| compound | symmetry | method | calculated VBM–CBM gap [eV] |
|---|---|---|---|
| potassium iron bromide (K3Fe2Br8) | P-1 | HSE | 0.87 |